According to r2SCAN, GeSi₃₁ [I4̄3m, No. 217] has a magnetic moment of 0.00 μB per atom.
According to r2SCAN, Ca₁₅CrS₁₆ [I4/mmm, No. 139] (remark: the magnetic order is undecided) has a magnetic moment of 0.12 μB per atom.